Computed values

Ba3SrCd2Sb4 (Cm) by SevenNet-0 (machine-learned potential) -> G_VRH 13.68 GPa, Young's modulus (Voigt–Reuss–Hill average) 35.75 GPa, maximum zone-centre phonon frequency ω_max of the modelled cell 115.3 cm-1, alloy formation enthalpy from the Cmc21 parent compounds Ba2CdSb2 and Sr2CdSb2 -0.144 meV per atom, isotropic Poisson ratio (VRH) 0.307, polycrystalline longitudinal sound velocity 3.021 km/s
AgGeBi (P3m1, no. 156) by HSE03+SOC -> mean density of states in a window of roughly ±0.2 eV centred on EF 0.343 states/eV per atom, average Fermi velocity 8.527 10⁵ m/s
SrAg2S2 (strontium silver sulfide) (I4/mmm, no. 139) by MS1 -> electron effective mass 0.20 m_0
MgHfZnGa intermetallic (Pmmm, no. 47) by LDA -> mean density of states in a window of roughly ±0.2 eV centred on EF 0.345 states/eV per atom, average Fermi velocity 6.189 10⁵ m/s
Rb2MoF4Br2 (I4/mmm, no. 139) by LDA -> volume 21 Å³ per atom
W6Ge2P (P-62m, no. 189) by r2SCAN -> formation energy from the elements 0.2 eV atom⁻¹
BaCO3 (Imm2, no. 44) by WC -> formation energy from the elements -2.3 eV atom⁻¹; vs observed: BaCO3 (Pnma): formation enthalpy = -1216 kJ/mol (298 K)
Ti5Ir3 intermetallic (P4/mmm, no. 123) by r2SCAN -> formation energy from the elements -0.8 eV atom⁻¹
cubic VFeSb, under 2.5 GPa by r2SCAN -> volume 16 Å³ per atom
TiIrCu intermetallic (Cmcm, no. 63), under 7.5 GPa by LDA (VWN) -> mean density of states in a window of roughly ±0.2 eV centred on EF 0.524 states/eV per atom
ordered GeS0.2Se0.4Te0.4 (Cm, no. 8) by PBEsol (remark: doubtful: the gap is so narrow that the bands may be inverted) -> electron effective mass 0.11 m_0
MgSnN2 (P3m1) by PBEsol (remark: without LO-TO splitting) -> highest optical phonon frequency at Γ 658 cm-1
LaPdSi (P-6m2), +2.4% uniaxial strain along [1-100], other dimensions held by HISS+SOC -> theoretical energy gap 0.0 eV
Zr2TiTe6 (zirconium titanium telluride) (C2/m, no. 12) by r²SCAN+rVV10 (remark: without LO-TO splitting) -> highest optical phonon frequency at Γ 240 cm-1
ordered SnS0.25Se0.25Te0.5 (R3m, no. 160), +3.6% biaxial strain in (11-20), no Poisson relaxation by HSE06 (remark: doubtful: the cells may differ in a second way, such as a distortion that only some of them made, so their differences needn't come from the stated change) -> theoretical energy gap 0.5 eV
Cu2CdPbS4 (copper cadmium lead sulfide) (I-42m, no. 121) by PET-MAD-S 1.6 (machine-learned potential) -> G_VRH 21.91 GPa, Young's modulus (Voigt–Reuss–Hill average) 59.28 GPa, single-crystal elastic constant C11 82.32 GPa, single-crystal elastic constant C12 58.08 GPa, single-crystal elastic constant C13 59.50 GPa, single-crystal elastic constant C33 86.69 GPa
Mg2Pb3 intermetallic (R-3m, no. 166) by AM05 (remark: doubtful) -> mean density of states in a window of roughly ±0.2 eV centred on EF 0.504 states/eV per atom
AgAlTe2 (silver aluminum telluride) (P-4m2, no. 115) by ωB97X -> theoretical energy gap 5.6 eV; vs observed: AgAlTe2 (I-42d): band gap = 2.27 eV
MoSi2-type AlAu2 (I4/mmm) by MS-PBEl -> volume 16 Å³ per atom
ordered Sr0.25Ca0.75S (Cmmm, no. 65) by M06 -> theoretical energy gap 4.4 eV
GaAlAsN (R3m, no. 160) by PET-OMat-S (machine-learned potential) -> formation energy from the elements -0.3 eV atom⁻¹
chalcopyrite BeSiN2 (I-42d, no. 122), +1% (110) biaxial strain by PBEsol -> strain energy 2.816 meV per atom, mean in-plane stress (negative in compression) 5.514 GPa
MgSc2Ag intermetallic (Fm-3m, no. 225) by OFR2 -> volume 21 Å³ per atom
GaAl2B2N5 (Imm2, no. 44), under 8 GPa by HSE06 -> theoretical smallest direct gap 4.178 eV
CaNiPb intermetallic (P4/nmm, no. 129) by PBEsol -> mean density of states in a window of roughly ±0.2 eV centred on EF 0.776 states/eV per atom
Sc2Se3 (scandium selenide) (R-3m, no. 166) by TPSSh -> theoretical energy gap 2.0 eV; vs observed: Sc2Se3 (Fddd): band gap = 2.13 eV
SrMgAl4 intermetallic (P6/mmm, no. 191), +2% strain along [11-20], no Poisson relaxation by HISS -> mean density of states in a window of roughly ±0.2 eV centred on EF 0.383 states/eV per atom
ordered CuGaSe1.5S0.5 (C2, no. 5), under 1 GPa by PET-OMat-S+D3(BJ) (machine-learned potential) (remark: without LO-TO splitting) -> highest optical phonon frequency at Γ 333 cm-1
D022 VAl3, +6.75% [100]/[001] shear strain by PET-OMat-S (machine-learned potential) -> lowest zone-center optical phonon frequency (negative if imaginary) 212.1 cm-1
Ba2ScTiO6 (barium scandium titanium oxide) (Fm-3m, no. 225) by r2SCAN -> formation energy from the elements -3.3 eV atom⁻¹
MgRuIn intermetallic (Pmmm, no. 47) by PET-OMat-S (machine-learned potential) -> B0 81 GPa
TiSi3C4 (P-4m2), at 8 GPa by DD-r²SCANH -> theoretical smallest direct gap 2.215 eV